Computed values

[r2SCAN with spin–orbit coupling] NiSe4 (P2_1/c, no. 14): local orbital moment on Ni with [−0.05 0 1] as the spin quantisation axis = 0.024 μ_B, local orbital moment on Ni with [1 0 0.08] as the spin quantisation axis = 0.037 μ_B
[r2SCAN with spin–orbit coupling] MnRh4Zn3 (Pmmm): μ_orb of Mn (spins ∥ b) = 0.030 μ_B, orbital moment per Mn atom (M ∥ c) = 0.022 μ_B
[r2SCAN with spin–orbit coupling] VFe2AlB4 (Pmmm, no. 47): orbital moment per Fe atom (M ∥ c) = 0.011 μ_B, μ_orb of Fe (spins ∥ b) = 0.015 μ_B
[r2SCAN with spin–orbit coupling] MnNi3Ge2 (P63/mmc): orbital moment per Mn atom (M ∥ c) = 0.018 μ_B, orbital contribution to the Mn magnetic moment with spins oriented along the a axis = 0.014 μ_B
[r2SCAN with spin–orbit coupling] Ni12PtGa3 (P4/mmm): orbital moment per Pt atom (M ∥ c) = 0.119 μ_B, μ_orb of Pt (spins ∥ [110]) = 0.154 μ_B
[r2SCAN with spin–orbit coupling] CaYMn4Ge4 (P4/mmm): orbital moment per Mn atom (M ∥ c) = 0.012 μ_B, orbital contribution to the Mn magnetic moment with spins oriented along the a axis = 0.013 μ_B
[r2SCAN with spin–orbit coupling] FePt2 (Immm, no. 71): orbital moment per Fe atom (M ∥ c) = 0.096 μ_B, orbital moment per Pt atom (M ∥ c) = 0.069 μ_B, μ_orb of Fe (spins ∥ b) = 0.066 μ_B, μ_orb of Pt (spins ∥ b) = 0.056 μ_B
[r2SCAN with spin–orbit coupling] Nb3Co8Al (P3m1, no. 156): orbital moment per Al atom (M ∥ c) = -0.002 μ_B, orbital contribution to the Al magnetic moment with spins oriented along the a axis = -0.004 μ_B
[r2SCAN with spin–orbit coupling] Ti5CrRu6 (Immm): μ_orb of Cr (spins ∥ b) = 0.013 μ_B, orbital moment per Cr atom (M ∥ c) = 0.006 μ_B
[r2SCAN with spin–orbit coupling] FePt2Ag (R-3m): orbital moment per Pt atom (M ∥ c) = 0.060 μ_B, orbital contribution to the Fe magnetic moment with spins oriented along the a axis = 0.040 μ_B, orbital contribution to the Pt magnetic moment with spins oriented along the a axis = 0.074 μ_B
[r2SCAN with spin–orbit coupling] AgFeV2O7 (P-1, no. 2): local orbital moment on Fe with [1 −0.39 0.94] as the spin quantisation axis = 0.015 μ_B, local orbital moment on Fe with [1 0.59 −0.74] as the spin quantisation axis = 0.014 μ_B
[r2SCAN with spin–orbit coupling] VTe4 (P4/mcc, no. 124): orbital contribution to the V magnetic moment with spins oriented along the a axis = 0.033 μ_B, orbital contribution to the Te magnetic moment with spins oriented along the a axis = 0.011 μ_B
[r2SCAN with spin–orbit coupling] Sc2MnCu3 (P6_3/mmc, no. 194): orbital moment per Mn atom (M ∥ c) = 0.014 μ_B, orbital moment per Cu atom (M ∥ c) = 0.003 μ_B, orbital contribution to the Mn magnetic moment with spins oriented along the a axis = 0.011 μ_B
[r2SCAN with spin–orbit coupling] Ti6FeNi5 (P2/m, no. 10): μ_orb of Fe (spins ∥ b) = 0.025 μ_B, local orbital moment on Fe with [1 0 −0.47] as the spin quantisation axis = 0.023 μ_B
[r2SCAN with spin–orbit coupling] ScCo4Sn6 (I-42m): orbital moment per Sc atom (M ∥ c) = 0.005 μ_B, orbital contribution to the Sc magnetic moment with spins oriented along the a axis = -0.008 μ_B
[r2SCAN with spin–orbit coupling] Pd4PtAg (Fddd, no. 70): μ_orb of Pt (spins ∥ b) = 0.161 μ_B
[r2SCAN with spin–orbit coupling] TiMnGe (P-62m, no. 189): orbital moment per Ti atom (M ∥ c) = -0.015 μ_B, orbital moment per Mn atom (M ∥ c) = 0.010 μ_B, μ_orb of Ti (spins ∥ [1 −1 0]) = -0.016 μ_B, μ_orb of Mn (spins ∥ [1 −1 0]) = 0.011 μ_B
[r2SCAN with spin–orbit coupling] MgMn2Br6 (C2/m, no. 12): μ_orb of Mn (spins ∥ b) = 0.012 μ_B, local orbital moment on Mn with [1 0 0.19] as the spin quantisation axis = 0.012 μ_B
[r2SCAN with spin–orbit coupling] Bi2FeInO6 (R3, no. 146): local orbital moment on Fe with [0.16 0.29 1] as the spin quantisation axis = 0.017 μ_B, local orbital moment on Fe with [−0.05 1 −0.03] as the spin quantisation axis = 0.016 μ_B
[r2SCAN with spin–orbit coupling] CoSn (P63/mmc): μ_orb of Sn (spins ∥ [210]) = 0.000 μ_B, μ_orb of Sn (spins ∥ b) = -0.003 μ_B
[r2SCAN with spin–orbit coupling] La2Co3Ni (R-3m, no. 166): orbital moment per La atom (M ∥ c) = -0.010 μ_B
[r2SCAN with spin–orbit coupling] Zr2MnZn3 (R-3m, no. 166): orbital moment per Zr atom (M ∥ c) = -0.025 μ_B, orbital contribution to the Zr magnetic moment with spins oriented along the a axis = -0.023 μ_B
[r2SCAN with spin–orbit coupling] Fe2Co3Pt3 (Pmmm, no. 47): orbital contribution to the Fe magnetic moment with spins oriented along the a axis = 0.064 μ_B, μ_orb of Fe (spins ∥ b) = 0.072 μ_B
[r2SCAN with spin–orbit coupling] MnFeAl2 (P4/mmm, no. 123): orbital moment per Mn atom (M ∥ c) = 0.020 μ_B, orbital moment per Fe atom (M ∥ c) = 0.047 μ_B, orbital contribution to the Mn magnetic moment with spins oriented along the a axis = 0.015 μ_B, orbital contribution to the Fe magnetic moment with spins oriented along the a axis = 0.047 μ_B